CdGeAs2 [Amm2, orthorhombic] | PBE | density of states within about 0.4 eV of the Fermi level: 0.283 states/eV per atom
NiAl7 [I4/mmm, tetragonal] | PBEsol | lattice constant a: 3.921 Å | lattice constant c: 15.57 Å
SrZrBi2 [R-3m] | optB88-vdW (remark: doubtful: it includes the strain energy of another functional's geometry) | formation energy: -0.63 eV/atom
Ru3MnO8 [C2/m], neutral H interstitial, 24-atom cell | PBE | density of states within about 0.4 eV of the Fermi level: 0.567 states/eV per atom | spin polarisation near the Fermi level: 8.02 % | net spin moment of the cell: 3.537 μB | largest spin moment on one atom: 2.275 μB